Computed values

Formula	Symmetry	System	Method	Remark	Result
O3 on an amorphous Si2N2O substrate functionalized with NH2 (1.7/nm²), OH (3.4/nm²) and NH (3.4/nm²)	-	coverage 0.85 per nm², intact	r2SCAN+rVV10	the gap nearly closes, so it's sensitive to the cell and method; one small patch, and a learned potential made the glass; the surface is metastable, as it has a lower form; at best metastable, as a reacted form is lower in r2SCAN+rVV10	net Bader charge on the adsorbate -0.18 e; vacuum level shift on adsorption 0.14 eV
pristine W(110) compared to a-HfO2 with a surface OH density of 6.7 per nm²	-	initial uptake of tetrakis(dimethylamido)hafnium after the inhibitor trimethylamine (100 Pa; a layer with a one-molecule gap in each cell wherever it stays), precursor at 10 Pa	transition-state theory on r2SCAN+rVV10 (no better than guessing on published processes)	this method missed its lab check on sticking probabilities; first steps on ideal surfaces, not a film's selectivity; one patch of a glass that a learned potential made; this approach missed its lab check on selectivity	log10 of the uptake rate on W(110) over that on HfO2 (150 °C) -9.0; log10 of the uptake rate on W(110) over that on HfO2 (250 °C) -9.4; log10 of the uptake rate on W(110) over that on HfO2 (350 °C) -9.5
W	Im-3m	N trapped at a vacancy, N next to 5 W	r²SCAN	-	shortest N-W distance 2.04 Å; distance of N from the nearest ideal W site (a vacated one) 1.36 Å
rutile-type TiO2	-	(110) film at +1% biaxial strain, space group Imma	GGA-PBEsol	not checked against measurements	strain energy relative to the stress-free cell 8.3 meV per formula unit; mean in-plane stress (positive if tensile) 4.2 GPa
Si (silicon)	-	copper-zinc pair (Cu_i–Zn_Si), charge -1, atom: Zn with 4 Si at 2.27 to 2.44 Å and 1 Cu at 2.30 Å, part of the defect	PBEsol ΔSCF on r2SCAN geometries	such values missed their lab check, which had only other elements; one k-point can split like atoms by about 0.3 eV	core-level Zn 2p binding-energy shift (relative to Zn on Si's site at charge -2) 0.65 eV
gaseous RhCl(CO)2	-	10 Pa in 100 Pa of N2	CCSD(T)//PBE0-D3(BJ)	not checked against measurements	log10 of the equilibrium fraction of formula units that are monomers (100 °C) -10.7; log10 of the equilibrium fraction of formula units that are monomers (200 °C) -6.9; log10 of the equilibrium fraction of formula units that are monomers (300 °C) -4.4; log10 of the equilibrium fraction of formula units that are monomers (400 °C) -2.7
C_Se defect in a free-standing InSe monolayer	-	-	HSE	-	most stable charge with Fermi level in mid gap 0.00 e; highest stable charge 1 e; lowest stable charge -1 e
amorphous SiO2 with 4.1 OH/nm²	-	(cyclopentadienyl)tris(dimethylamido)hafnium adsorbed on a full inhibitor layer of butylphosphonic acid (bound by BuPO3H2 + OH* → PC4H10O3* + H2O; 3.4 per nm²), 1.45 nm² cell	rev-vdW-DF2//r2SCAN+rVV10	not checked against measurements; one patch of a glass that a learned potential made; the slab has a lower form	molecular adsorption energy (negative if bound) -0.74 eV
clean Ru(0001) surface	-	reacted Pt(MeCp)Me3 (split into C2H6Pt (on Ru), C6H7 (on Ru) and CH3 (on Ru)), coverage 0.99 per nm²	r2SCAN on r2SCAN+rVV10 geometries	other products may be lower	work function with the adsorbate 4.02 eV
Ta3N5	Cmcm	interstitial Na, with the pure elements as reservoirs	r2SCAN with HSE06 band edges	a lower state may be missing; not checked against measurements	formation energy with Fermi level in mid gap -1.50 eV; most stable charge with Fermi level in mid gap 1 e
O vacancy near the interface of HfO2/SiO2 on the Si(110) substrate	-	1.6 Å into the amorphous SiO2 from interface 2, the first interface of SiO2 with HfO2, at a site bonded to 2 Si	HISS	one site in one model; a metastable level in HSE06; not converged with the cell's size; the same calculation in HSE06 missed its lab check	transition level above valence band of Si (+2/+1) 0.61 eV
the aqueous cleavage of the Ge-H bond of GeH(GeH3)2-H (a cluster model of germanium) by HF2⁻	-	6 further explicit waters, etchant at 1 mol/L, direct path with no adduct	r2SCAN-D4/SMD//B3LYP-D4	this method missed its lab check; ωB97M-V's barriers for Ge and SiGe are far above those from measured etch rates	Gibbs energy barrier at 25 °C (largest rise from the reactants or any minimum reached first) 126.4 kJ/mol; log10 of the Eyring rate per bond in s⁻¹ (25 °C, 1 mol/L of etchant) -9.4
missing oxygen atom in amorphous In-Ga-Zn oxide with In, Ga and Zn in the atomic ratio 2:1:2	-	161-atom sample no. 5	HISS + transition-state theory with r2SCAN prefactors	a learned potential made the glass; not checked against measurements; corrected for the glass's own relaxation	activation energy of the defect's diffusivity (charge +2, 100 to 400 °C) 1.68 eV; log10 of the diffusivity's Arrhenius prefactor in cm²/s (charge +2, 100 to 400 °C) -1.5
gas-phase reaction GaH2Cl → GaH2 + Cl	-	-	a collision-limit estimate on ωB97M(2)//PBE0-D3(BJ)	not checked against measurements	log10 of an upper bound on the high-pressure rate constant in s⁻¹ (200 °C) -32.8; log10 of an upper bound on the high-pressure rate constant in s⁻¹ (300 °C) -24.2; log10 of an upper bound on the high-pressure rate constant in s⁻¹ (400 °C) -18.2
the reaction Nb(CO)4* → Nb(CO)3* + CO* on Si-terminated NbSi2(10-12)	-	-	harmonic transition-state theory on optB88-vdW//rev-vdW-DF2	the same calculation in rev-vdW-DF2 missed its lab check on barriers; the surface itself rearranges	log10 of the forward rate constant in s⁻¹ (200 °C) 7.1; log10 of the forward rate constant in s⁻¹ (300 °C) 8.3; log10 of the forward rate constant in s⁻¹ (400 °C) 9.2
SiF2 on the mixed cobalt/silicon-terminated CoSi2 (110) surface	-	-	detailed balance with unit sticking on optB88-vdW//rev-vdW-DF2	the same calculation in rev-vdW-DF2 missed its lab check on binding energies	log10 of the desorption rate constant in s⁻¹ (200 °C) -2.5; log10 of the desorption rate constant in s⁻¹ (300 °C) 0.8; log10 of the desorption rate constant in s⁻¹ (400 °C) 3.1
Ti-doped Pbcn Hf0.5Zr0.5O2 (6.25 cat.% Ti)	-	clamped to the polar phase's (111) plane at +3% biaxial strain, in its own lowest orientation, one quasi-random Hf15Zr15Ti2O64 cell	r2SCAN+rVV10	-	effective coordination number of Ti 5.5; mean bond length of Ti 1.965 Å; effective coordination number of Hf 5.8; mean bond length of Hf 2.088 Å; effective coordination number of Zr 5.8; mean bond length of Zr 2.106 Å
the reaction Ti(CH3)Cl* → Ti(CH3)* + Cl* on Al-terminated γ-TiAl(110)	-	-	harmonic transition-state theory on rev-vdW-DF2	this method missed its lab check on barriers	log10 of the forward rate constant in s⁻¹ (200 °C) 2.5; log10 of the forward rate constant in s⁻¹ (300 °C) 4.3; log10 of the forward rate constant in s⁻¹ (400 °C) 5.5; log10 of the backward rate constant in s⁻¹ (300 °C, per site at unit coverages) 12.2
cubic scandium oxide	-	scandium-site vacancy (V_Sc), in its lowest form at each charge	r²SCAN	not checked against measurements	relaxation volume (charge 0) 3.5 Å³
Si at an Ti site in a-Ti42C17N41	-	mean over sites	RPBE on r2SCAN geometries	not checked against measurements; a learned potential made the glass; some hops end in hardly any well; sites were chosen for an easy hop of the host's atom	barrier to hop into a neighbouring Ti vacancy 1.02 eV
gas-phase reaction Co(MeCp)2 + H2 → Co(MeCp)H + MeCpH	-	-	transition-state theory on r2SCAN-D4//PBE0-D3(BJ)	not checked against measurements; the saddle lies below the separated products; a ground state's spin is unsure; the products need a change of spin; oxidative addition wasn't searched	log10 of the rate per molecule in s⁻¹ under 100 Pa of the co-reactant (200 °C) -10.8; log10 of the rate per molecule in s⁻¹ under 100 Pa of the co-reactant (300 °C) -7.6; log10 of the rate per molecule in s⁻¹ under 100 Pa of the co-reactant (400 °C) -5.9
unimolecular decomposition of HfOBr(g) to HfBr(g) and O(g)	-	-	r2SCAN-D4//ωB97X-D3(BJ)	not checked against measurements	bond dissociation energy at 0 K 7.93 eV
[NbO2(OH)3]²⁻ dianion in the aqueous phase	-	trigonal bipyramidal, singlet	B3LYP-D4/C-PCM with 12 explicit outer waters	-	mean bond length from Nb to oxo 1.815 Å; mean bond length from Nb to hydroxide 2.051 Å; mean number of hydrogen bonds donated to the outer waters 1.5; mean number of hydrogen bonds accepted from the outer waters 9.5
amorphous In-Ga mixed oxide with a molar In-to-Ga ratio of 1:1	-	hydroxyl's O at interstitial H (charge +1)	LAK with a full core hole on r2SCAN geometries	such values missed their lab check; a learned potential made the glass; some sites include a lasting rearrangement of the glass	shift of the centroid of the O K-edge absorption (relative to the same atom without the defect, mean over 16 sites) 1.06 eV; shift of the centroid of the O K-edge absorption (relative to the same atom without the defect, lowest of 16 sites) 0.71 eV; shift of the centroid of the O K-edge absorption (relative to the same atom without the defect, highest of 16 sites) 1.39 eV; scatter (1σ) of the shift of the centroid of the O K-edge absorption (over 16 sites) 0.21 eV; shift of the centroid of the O K-edge absorption (relative to the same atom without the defect, mean over the 3 sites where it's bonded to 2 In) 1.02 eV; shift of the centroid of the O K-edge absorption (relative to the same atom without the defect, mean over the 5 sites where it's bonded to 2 In and 1 Ga) 1.07 eV
bare (100) face of TiN	-	reaction Ru(EtCp)(dmpd) → Ru(dmpd)* + EtCp* (Ru(EtCp)(dmpd) = (2,4-dimethylpentadienyl)(ethylcyclopentadienyl)ruthenium) at a full inhibitor layer of butanethiol (bound by BuSH → C4H9S* + ½ H2; 5.6 per nm²), less one molecule per cell,, 1.78 nm² cell, gas at 10 Pa	transition-state theory on rev-vdW-DF2//r2SCAN+rVV10	not checked against measurements; from a constrained structure, not a true saddle; its electronic state is in doubt; the reference layer relaxed to a lower form; with estimated vibrations	log10 of the rate constant of the reaction from the adsorbed state in s⁻¹ (250 °C) -49.6
Ta at the Ir/TiN coincidence phase boundary with (111) planes facing each other and Ti-terminated TiN	-	substituting on the most open Ir site, one solute atom per 1.02 nm², matched at 16:13 surface cells, rotated by 13.9°, TiN strained by 0.8% and 0.8%	r²SCAN	not checked against measurements; an idealized interface, with no sites tried inside the TiN	segregation energy from a substitutional site in bulk Ir (negative if bound) 1.62 eV
C2H3⁺ + CH3 + 2e⁻ channel in electron ionization of gas-phase C3H6	-	parent molecule: propene	PBE0-D3(BJ)//ωB97X-D3(BJ)	-	thermochemical threshold energy at 0 K 12.94 eV
Si substituting for Ti at the metastable form of the coincidence interface of C54 TiSi2(001) with N-terminated wurtzite AlN(000-1)	-	one antisite atom per 0.79 nm², matched at 4:9 surface cells, rotated by 0.1°, AlN strained by 2.5% and 1.9%, with a the shortest axis and c the longest	r²SCAN	not checked against measurements; an idealized interface, with no sites tried inside the AlN; the clean interface may be only metastable; the conductor would break within itself first	free-surface segregation energy from a substitutional site in bulk TiSi2 (negative if bound) (antisite atom on the TiSi2 fracture surface) -3.83 eV
gas-phase reaction WF2 → WF + F	-	-	ωB97M(2)//PBE0-D3(BJ)	spin-orbit coupling is treated only roughly; a ground state's spin is unsure	bond dissociation enthalpy at 298 K 609.1 kJ/mol
polar orthorhombic (Pca21) HfO2 with Co on 6.25% of the cation sites and compensating vacancies on 3.12% of the O sites	-	stress-free, one quasi-random Hf30Co2O62 cell, uniform polarization reversal with oxygen crossing the cation planes, through Pbcm	r2SCAN+rVV10	-	volume per cation site (at the transition state) 32.49 Å³; calculated band gap (at the transition state) 2.0 eV
Fe (iron)	#229	in shear on (112) along [-1-11], other stresses relaxed	GGA-PBEsol	-	strain normal to the plane (at 19% shear strain) 3.3 %; strain normal to the plane (at 21% shear strain) 3.6 %; strain normal to the plane (at 24.5% shear strain) 4.0 %
amorphous In-Ga-Zn oxide (In:Ga:Zn = 5:1:3)	-	O atom (neighbours In at 2.12 Å (which has 5 O), In at 2.13 Å (5 O), In at 2.17 Å (5 O); 2.41 Å from the defect) at an O vacancy (charge +1; the missing O was bonded to 3 In and 1 Zn; nearest metals Zn at 1.9 Å, In at 2.1 Å, In at 2.2 Å, In at 2.8 Å and Zn at 3.0 Å)	HSE06 on r2SCAN geometries	a learned potential made the glass; it may ionize in a larger cell; this form is never the stable one in HSE06	net s spin on the atom (in its PAW sphere) 0.008 electrons; net p spin on the atom (in its PAW sphere) 0.033 electrons